Q: What does collision-limit rate theory on PBE0-D3(BJ)//ωB97X-D3(BJ) give for the gas-phase ligand exchange ScCl3 + In(CH3)3 → Sc(CH3)Cl2 + In(CH3)2Cl (remark: not checked against measurements; no saddle was found, and the real rate may be far lower; the pair may be trapped as a complex)?
A: The base-10 logarithm of an upper limit to the limiting high-pressure rate constant k∞ in cm³ molecule⁻¹ s⁻¹ at 100 °C is -16.2, the base-10 logarithm of an upper limit to the limiting high-pressure rate constant k∞ in cm³ molecule⁻¹ s⁻¹ at 200 °C is -14.6, the base-10 logarithm of an upper limit to the limiting high-pressure rate constant k∞ in cm³ molecule⁻¹ s⁻¹ at 300 °C is -13.5 and the base-10 logarithm of an upper limit to the limiting high-pressure rate constant k∞ in cm³ molecule⁻¹ s⁻¹ at 400 °C is -12.8.

Task: estimate the collision-limit rate theory on r2SCAN-D4//ωB97X-D3(BJ) result for the vapor-phase ligand metathesis of NbHF4 with BH3 giving NbH2F3 and BH2F (remark: not checked against measurements; no saddle was found, and the real rate may be far lower).
Answer: base-10 logarithm of an upper limit to the limiting high-pressure rate constant k∞ in cm³ molecule⁻¹ s⁻¹ at 100 °C -13.1, base-10 logarithm of an upper limit to the limiting high-pressure rate constant k∞ in cm³ molecule⁻¹ s⁻¹ at 200 °C -12.1, base-10 logarithm of an upper limit to the limiting high-pressure rate constant k∞ in cm³ molecule⁻¹ s⁻¹ at 300 °C -11.5 and base-10 logarithm of an upper limit to the limiting high-pressure rate constant k∞ in cm³ molecule⁻¹ s⁻¹ at 400 °C -11.1

Task: estimate the collision-limit rate theory on PBE0-D3(BJ)//ωB97X-D3(BJ) result for the gas-phase ligand exchange YCp3 + AlH3 → YHCp2 + AlH2Cp (remark: not checked against measurements; no saddle was found, and the real rate may be far lower).
Answer: base-10 logarithm of an upper limit to the limiting high-pressure rate constant k∞ in cm³ molecule⁻¹ s⁻¹ at 100 °C -18.1, base-10 logarithm of an upper limit to the limiting high-pressure rate constant k∞ in cm³ molecule⁻¹ s⁻¹ at 200 °C -15.4, base-10 logarithm of an upper limit to the limiting high-pressure rate constant k∞ in cm³ molecule⁻¹ s⁻¹ at 300 °C -13.6 and base-10 logarithm of an upper limit to the limiting high-pressure rate constant k∞ in cm³ molecule⁻¹ s⁻¹ at 400 °C -12.4

Task: estimate the collision-limit rate theory on CCSD(T)//ωB97X-D3(BJ) result for the vapor-phase ligand metathesis of TaH2F3 with AlH3 giving TaH3F2 and AlH2F (remark: not checked against measurements; no saddle was found, and the real rate may be far lower; the pair may be trapped as a complex).
Answer: base-10 logarithm of an upper limit to the limiting high-pressure rate constant k∞ in cm³ molecule⁻¹ s⁻¹ at 100 °C -9.4, base-10 logarithm of an upper limit to the limiting high-pressure rate constant k∞ in cm³ molecule⁻¹ s⁻¹ at 200 °C -9.3, base-10 logarithm of an upper limit to the limiting high-pressure rate constant k∞ in cm³ molecule⁻¹ s⁻¹ at 300 °C -9.3 and base-10 logarithm of an upper limit to the limiting high-pressure rate constant k∞ in cm³ molecule⁻¹ s⁻¹ at 400 °C -9.2

Task: estimate the collision-limit rate theory on PW6B95-D3(BJ)//ωB97X-D3(BJ) result for the gas-phase reaction TaH3Br2 + H2 → TaH4Br + HBr (remark: the same calculation in ωB97M-V missed its lab check on rates; no saddle was found, and the real rate may be far lower).
Answer: base-10 logarithm of an upper limit to the limiting high-pressure rate constant k∞ in cm³ molecule⁻¹ s⁻¹ at 100 °C -35.7, base-10 logarithm of an upper limit to the limiting high-pressure rate constant k∞ in cm³ molecule⁻¹ s⁻¹ at 200 °C -29.8, base-10 logarithm of an upper limit to the limiting high-pressure rate constant k∞ in cm³ molecule⁻¹ s⁻¹ at 300 °C -25.9 and base-10 logarithm of an upper limit to the limiting high-pressure rate constant k∞ in cm³ molecule⁻¹ s⁻¹ at 400 °C -23.2

Task: estimate the collision-limit rate theory on ωB97M-V//ωB97X-D3(BJ) result for the gas-phase ligand exchange Co(Me-amd)2 + Zn(C2H5)2 → Co(Me-amd)(C2H5) + Zn(Me-amd)(C2H5) (Me-amd: N,N'-dimethylacetamidinate) (remark: not checked against measurements; no saddle was found, and the real rate may be far lower; a ground state's spin is unsure).
Answer: base-10 logarithm of an upper limit to the limiting high-pressure rate constant k∞ in cm³ molecule⁻¹ s⁻¹ at 100 °C -17.2, base-10 logarithm of an upper limit to the limiting high-pressure rate constant k∞ in cm³ molecule⁻¹ s⁻¹ at 200 °C -15.3, base-10 logarithm of an upper limit to the limiting high-pressure rate constant k∞ in cm³ molecule⁻¹ s⁻¹ at 300 °C -14.1 and base-10 logarithm of an upper limit to the limiting high-pressure rate constant k∞ in cm³ molecule⁻¹ s⁻¹ at 400 °C -13.2

Q: What does collision-limit rate theory on PBE0-D3(BJ)//ωB97X-D3(BJ) give for the gas-phase ligand exchange Zr(N(CH3)2)4 + Al(CH3)3 → Zr(N(CH3)2)3(CH3) + Al(N(CH3)2)(CH3)2 (remark: not checked against measurements; no saddle was found, and the real rate may be far lower; the pair may be trapped as a complex)?
A: The base-10 logarithm of an upper limit to the limiting high-pressure rate constant k∞ in cm³ molecule⁻¹ s⁻¹ at 100 °C is -11.0, the base-10 logarithm of an upper limit to the limiting high-pressure rate constant k∞ in cm³ molecule⁻¹ s⁻¹ at 200 °C is -10.6, the base-10 logarithm of an upper limit to the limiting high-pressure rate constant k∞ in cm³ molecule⁻¹ s⁻¹ at 300 °C is -10.3 and the base-10 logarithm of an upper limit to the limiting high-pressure rate constant k∞ in cm³ molecule⁻¹ s⁻¹ at 400 °C is -10.1.

Task: estimate the collision-limit rate theory on PW6B95-D3(BJ)//ωB97X-D3(BJ) result for CoCl2(g) + CH3CH(CH3)OH(g) → Co(CH3CH(CH3)O)Cl(g) + HCl(g) (remark: the same calculation in ωB97M-V missed its lab check on rates; no saddle was found, and the real rate may be far lower).
Answer: base-10 logarithm of an upper limit to the limiting high-pressure rate constant k∞ in cm³ molecule⁻¹ s⁻¹ at 100 °C -17.8, base-10 logarithm of an upper limit to the limiting high-pressure rate constant k∞ in cm³ molecule⁻¹ s⁻¹ at 200 °C -16.1, base-10 logarithm of an upper limit to the limiting high-pressure rate constant k∞ in cm³ molecule⁻¹ s⁻¹ at 300 °C -14.9 and base-10 logarithm of an upper limit to the limiting high-pressure rate constant k∞ in cm³ molecule⁻¹ s⁻¹ at 400 °C -14.1

Q: What does collision-limit rate theory on PW6B95-D3(BJ)//ωB97X-D3(BJ) give for the gas-phase ligand exchange TiH2Br2 + SiH4 → TiH3Br + SiH3Br (remark: not checked against measurements; no saddle was found, and the real rate may be far lower; the pair may lose H2 instead)?
A: The base-10 logarithm of an upper limit to the limiting high-pressure rate constant k∞ in cm³ molecule⁻¹ s⁻¹ at 100 °C is -26.7, the base-10 logarithm of an upper limit to the limiting high-pressure rate constant k∞ in cm³ molecule⁻¹ s⁻¹ at 200 °C is -22.8, the base-10 logarithm of an upper limit to the limiting high-pressure rate constant k∞ in cm³ molecule⁻¹ s⁻¹ at 300 °C is -20.3 and the base-10 logarithm of an upper limit to the limiting high-pressure rate constant k∞ in cm³ molecule⁻¹ s⁻¹ at 400 °C is -18.5.

Q: What does collision-limit rate theory on CCSD(T)//ωB97X-D3(BJ) give for the gas-phase reaction TiH2F2 + H2 → TiH3F + HF (remark: the same calculation in ωB97M-V missed its lab check on rates; no saddle was found, and the real rate may be far lower)?
A: The base-10 logarithm of an upper limit to the limiting high-pressure rate constant k∞ in cm³ molecule⁻¹ s⁻¹ at 100 °C is -39.4, the base-10 logarithm of an upper limit to the limiting high-pressure rate constant k∞ in cm³ molecule⁻¹ s⁻¹ at 200 °C is -32.8, the base-10 logarithm of an upper limit to the limiting high-pressure rate constant k∞ in cm³ molecule⁻¹ s⁻¹ at 300 °C is -28.5 and the base-10 logarithm of an upper limit to the limiting high-pressure rate constant k∞ in cm³ molecule⁻¹ s⁻¹ at 400 °C is -25.5.

Task: estimate the collision-limit rate theory on ωB97M-V//ωB97X-D3(BJ) result for the vapor-phase ligand metathesis of InHCl2 with BH3 giving InH2Cl and BH2Cl (remark: not checked against measurements; no saddle was found, and the real rate may be far lower).
Answer: base-10 logarithm of an upper limit to the limiting high-pressure rate constant k∞ in cm³ molecule⁻¹ s⁻¹ at 100 °C -9.9, base-10 logarithm of an upper limit to the limiting high-pressure rate constant k∞ in cm³ molecule⁻¹ s⁻¹ at 200 °C -9.7, base-10 logarithm of an upper limit to the limiting high-pressure rate constant k∞ in cm³ molecule⁻¹ s⁻¹ at 300 °C -9.6 and base-10 logarithm of an upper limit to the limiting high-pressure rate constant k∞ in cm³ molecule⁻¹ s⁻¹ at 400 °C -9.5

Task: estimate the collision theory for hard spheres 5 Å across result for the vapor-phase ligand metathesis of InHF2 with AlH3 giving InH2F and AlH2F (remark: not checked against measurements; no saddle was found, and the real rate may be far lower; the pair may be trapped as a complex).
Answer: base-10 logarithm of an upper limit to the limiting high-pressure rate constant k∞ in cm³ molecule⁻¹ s⁻¹ at 100 °C -9.4, base-10 logarithm of an upper limit to the limiting high-pressure rate constant k∞ in cm³ molecule⁻¹ s⁻¹ at 200 °C -9.3, base-10 logarithm of an upper limit to the limiting high-pressure rate constant k∞ in cm³ molecule⁻¹ s⁻¹ at 300 °C -9.3 and base-10 logarithm of an upper limit to the limiting high-pressure rate constant k∞ in cm³ molecule⁻¹ s⁻¹ at 400 °C -9.2

Task: estimate the collision-limit rate theory on CCSD(T)//ωB97X-D3(BJ) result for the vapor-phase ligand metathesis of Ta(C2H5)F4 with Zn(C2H5)2 giving Ta(C2H5)2F3 and Zn(C2H5)F (remark: not checked against measurements; no saddle was found, and the real rate may be far lower; one step's saddle wasn't found in DFT).
Answer: base-10 logarithm of an upper limit to the limiting high-pressure rate constant k∞ in cm³ molecule⁻¹ s⁻¹ at 100 °C -18.9, base-10 logarithm of an upper limit to the limiting high-pressure rate constant k∞ in cm³ molecule⁻¹ s⁻¹ at 200 °C -16.9, base-10 logarithm of an upper limit to the limiting high-pressure rate constant k∞ in cm³ molecule⁻¹ s⁻¹ at 300 °C -15.6 and base-10 logarithm of an upper limit to the limiting high-pressure rate constant k∞ in cm³ molecule⁻¹ s⁻¹ at 400 °C -14.7

Task: estimate the collision-limit rate theory on PBE0-D3(BJ)//ωB97X-D3(BJ) result for the gas-phase reaction Al(NH2)2Cl + NH3 → Al(NH2)3 + HCl (remark: the same calculation in ωB97M-V missed its lab check on rates; no saddle was found, and the real rate may be far lower).
Answer: base-10 logarithm of an upper limit to the limiting high-pressure rate constant k∞ in cm³ molecule⁻¹ s⁻¹ at 100 °C -21.1, base-10 logarithm of an upper limit to the limiting high-pressure rate constant k∞ in cm³ molecule⁻¹ s⁻¹ at 200 °C -18.6, base-10 logarithm of an upper limit to the limiting high-pressure rate constant k∞ in cm³ molecule⁻¹ s⁻¹ at 300 °C -16.9 and base-10 logarithm of an upper limit to the limiting high-pressure rate constant k∞ in cm³ molecule⁻¹ s⁻¹ at 400 °C -15.8

Q: What does collision theory for hard spheres 5 Å across give for the oxidative addition of SiH2Cl2 to Ir(hfac)(CO) in the gas phase, giving IrH(SiHCl2)(hfac)(CO) (hfac: hexafluoroacetylacetonate) (remark: not checked against measurements; no saddle was found, and the real rate may be far lower; may be far slower at low pressure)?
A: The base-10 logarithm of an upper limit to the limiting high-pressure rate constant k∞ in cm³ molecule⁻¹ s⁻¹ at 100 °C is -9.6, the base-10 logarithm of an upper limit to the limiting high-pressure rate constant k∞ in cm³ molecule⁻¹ s⁻¹ at 200 °C is -9.6, the base-10 logarithm of an upper limit to the limiting high-pressure rate constant k∞ in cm³ molecule⁻¹ s⁻¹ at 300 °C is -9.5 and the base-10 logarithm of an upper limit to the limiting high-pressure rate constant k∞ in cm³ molecule⁻¹ s⁻¹ at 400 °C is -9.5.

Task: estimate the collision-limit rate theory on r2SCAN-D4//ωB97X-D3(BJ) result for the gas-phase reaction AlCl3 + CH3CH2OH → Al(CH3CH2O)Cl2 + HCl (remark: the same calculation in ωB97M-V missed its lab check on rates; no saddle was found, and the real rate may be far lower; the pair may be trapped as a complex).
Answer: base-10 logarithm of an upper limit to the limiting high-pressure rate constant k∞ in cm³ molecule⁻¹ s⁻¹ at 100 °C -11.7, base-10 logarithm of an upper limit to the limiting high-pressure rate constant k∞ in cm³ molecule⁻¹ s⁻¹ at 200 °C -11.3, base-10 logarithm of an upper limit to the limiting high-pressure rate constant k∞ in cm³ molecule⁻¹ s⁻¹ at 300 °C -11.1 and base-10 logarithm of an upper limit to the limiting high-pressure rate constant k∞ in cm³ molecule⁻¹ s⁻¹ at 400 °C -10.9

Q: What does collision-limit rate theory on PW6B95-D3(BJ)//ωB97X-D3(BJ) give for the vapor-phase ligand metathesis of TiHF3 with AlH3 giving TiH2F2 and AlH2F (remark: not checked against measurements; no saddle was found, and the real rate may be far lower; one step's saddle wasn't found in DFT)?
A: The base-10 logarithm of an upper limit to the limiting high-pressure rate constant k∞ in cm³ molecule⁻¹ s⁻¹ at 100 °C is -12.6, the base-10 logarithm of an upper limit to the limiting high-pressure rate constant k∞ in cm³ molecule⁻¹ s⁻¹ at 200 °C is -11.7, the base-10 logarithm of an upper limit to the limiting high-pressure rate constant k∞ in cm³ molecule⁻¹ s⁻¹ at 300 °C is -11.1 and the base-10 logarithm of an upper limit to the limiting high-pressure rate constant k∞ in cm³ molecule⁻¹ s⁻¹ at 400 °C is -10.6.

Task: estimate the collision-limit rate theory on PW6B95-D3(BJ)//ωB97X-D3(BJ) result for the gas-phase reaction RuClF(CO)3 + HF → RuF2(CO)3 + HCl (remark: the same calculation in ωB97M-V missed its lab check on rates; no saddle was found, and the real rate may be far lower).
Answer: base-10 logarithm of an upper limit to the limiting high-pressure rate constant k∞ in cm³ molecule⁻¹ s⁻¹ at 100 °C -17.1, base-10 logarithm of an upper limit to the limiting high-pressure rate constant k∞ in cm³ molecule⁻¹ s⁻¹ at 200 °C -15.4, base-10 logarithm of an upper limit to the limiting high-pressure rate constant k∞ in cm³ molecule⁻¹ s⁻¹ at 300 °C -14.3 and base-10 logarithm of an upper limit to the limiting high-pressure rate constant k∞ in cm³ molecule⁻¹ s⁻¹ at 400 °C -13.6

Task: estimate the collision-limit rate theory on r2SCAN-D4//ωB97X-D3(BJ) result for the gas-phase protolysis Cu(hfac)(vtms) + H2O2 → Cu(vtms)(OOH) + Hhfac (Hhfac: hexafluoroacetylacetone (enol), hfac: hexafluoroacetylacetonate, vtms: vinyltrimethylsilane, SiC5H12) (remark: the same calculation in ωB97M-V missed its lab check on rates; no saddle was found, and the real rate may be far lower).
Answer: base-10 logarithm of an upper limit to the limiting high-pressure rate constant k∞ in cm³ molecule⁻¹ s⁻¹ at 100 °C -24.8, base-10 logarithm of an upper limit to the limiting high-pressure rate constant k∞ in cm³ molecule⁻¹ s⁻¹ at 200 °C -21.1, base-10 logarithm of an upper limit to the limiting high-pressure rate constant k∞ in cm³ molecule⁻¹ s⁻¹ at 300 °C -18.7 and base-10 logarithm of an upper limit to the limiting high-pressure rate constant k∞ in cm³ molecule⁻¹ s⁻¹ at 400 °C -17.0

Q: What does collision-limit rate theory on CCSD(T)//ωB97X-D3(BJ) give for the gas-phase reaction Sc(OH)Cl2 + H2O → Sc(OH)2Cl + HCl (remark: the same calculation in ωB97M-V missed its lab check on rates; no saddle was found, and the real rate may be far lower; the pair may be trapped as a complex)?
A: The base-10 logarithm of an upper limit to the limiting high-pressure rate constant k∞ in cm³ molecule⁻¹ s⁻¹ at 100 °C is -14.1, the base-10 logarithm of an upper limit to the limiting high-pressure rate constant k∞ in cm³ molecule⁻¹ s⁻¹ at 200 °C is -13.0, the base-10 logarithm of an upper limit to the limiting high-pressure rate constant k∞ in cm³ molecule⁻¹ s⁻¹ at 300 °C is -12.2 and the base-10 logarithm of an upper limit to the limiting high-pressure rate constant k∞ in cm³ molecule⁻¹ s⁻¹ at 400 °C is -11.7.

Task: estimate the collision-limit rate theory on PBE0-D3(BJ)//ωB97X-D3(BJ) result for BH(CH3)2(g) + BH3(g) → 2 BH2CH3(g) (remark: not checked against measurements; no saddle was found, and the real rate may be far lower; the pair may be trapped as a complex).
Answer: base-10 logarithm of an upper limit to the limiting high-pressure rate constant k∞ in cm³ molecule⁻¹ s⁻¹ at 100 °C -9.2, base-10 logarithm of an upper limit to the limiting high-pressure rate constant k∞ in cm³ molecule⁻¹ s⁻¹ at 200 °C -9.2, base-10 logarithm of an upper limit to the limiting high-pressure rate constant k∞ in cm³ molecule⁻¹ s⁻¹ at 300 °C -9.1 and base-10 logarithm of an upper limit to the limiting high-pressure rate constant k∞ in cm³ molecule⁻¹ s⁻¹ at 400 °C -9.1

Q: What does collision-limit rate theory on CCSD(T)//ωB97X-D3(BJ) give for the gas-phase reaction Ti(CH3O)3Br + CH3OH → Ti(CH3O)4 + HBr (remark: the same calculation in ωB97M-V missed its lab check on rates; no saddle was found, and the real rate may be far lower; a second search found a slower path, over a saddle)?
A: The base-10 logarithm of an upper limit to the limiting high-pressure rate constant k∞ in cm³ molecule⁻¹ s⁻¹ at 100 °C is -15.3, the base-10 logarithm of an upper limit to the limiting high-pressure rate constant k∞ in cm³ molecule⁻¹ s⁻¹ at 200 °C is -14.2, the base-10 logarithm of an upper limit to the limiting high-pressure rate constant k∞ in cm³ molecule⁻¹ s⁻¹ at 300 °C is -13.5 and the base-10 logarithm of an upper limit to the limiting high-pressure rate constant k∞ in cm³ molecule⁻¹ s⁻¹ at 400 °C is -13.0.

Q: What does collision-limit rate theory on CCSD(T)//ωB97X-D3(BJ) give for the gas-phase reaction In(NH2)Cl2 + NH3 → In(NH2)2Cl + HCl (remark: the same calculation in ωB97M-V missed its lab check on rates; no saddle was found, and the real rate may be far lower)?
A: The base-10 logarithm of an upper limit to the limiting high-pressure rate constant k∞ in cm³ molecule⁻¹ s⁻¹ at 100 °C is -22.6, the base-10 logarithm of an upper limit to the limiting high-pressure rate constant k∞ in cm³ molecule⁻¹ s⁻¹ at 200 °C is -19.7, the base-10 logarithm of an upper limit to the limiting high-pressure rate constant k∞ in cm³ molecule⁻¹ s⁻¹ at 300 °C is -17.8 and the base-10 logarithm of an upper limit to the limiting high-pressure rate constant k∞ in cm³ molecule⁻¹ s⁻¹ at 400 °C is -16.4.

Task: estimate the collision-limit rate theory on r2SCAN-D4//ωB97X-D3(BJ) result for the vapor-phase ligand metathesis of MoH3Cl with AlH3 giving MoH4 and AlH2Cl (remark: not checked against measurements; no saddle was found, and the real rate may be far lower; the pair may be trapped as a complex).
Answer: base-10 logarithm of an upper limit to the limiting high-pressure rate constant k∞ in cm³ molecule⁻¹ s⁻¹ at 100 °C -9.5, base-10 logarithm of an upper limit to the limiting high-pressure rate constant k∞ in cm³ molecule⁻¹ s⁻¹ at 200 °C -9.5, base-10 logarithm of an upper limit to the limiting high-pressure rate constant k∞ in cm³ molecule⁻¹ s⁻¹ at 300 °C -9.5 and base-10 logarithm of an upper limit to the limiting high-pressure rate constant k∞ in cm³ molecule⁻¹ s⁻¹ at 400 °C -9.5